With transition-state theory on r2SCAN+rVV10, we obtain for the reaction O-H* + Mo(cht)(CO)3 → O-Mo(CO)3(cht·H)* (Mo(cht)(CO)3 = tricarbonyl(cycloheptatriene)molybdenum) at a full inhibitor layer of butylphosphonic acid (bound by BuPO3H2 + OH* → PC4H10O3* + H2O; 3.4 per nm²) on amorphous SiO₂ film surface with an areal OH density of 4.1/nm² (at a gas pressure of 10 Pa, in a 1.45 nm² simulation cell) (remark: not checked against measurements; an unconfirmed saddle; one patch of a glass that a learned potential made; the slab has a lower form; with estimated vibrations) a log10 of the prefactor of the reaction from the adsorbed state in s⁻¹ (250 °C) of 12.6 and a log10 of the rate constant of the reaction from the adsorbed state in s⁻¹ (250 °C) of -12.8.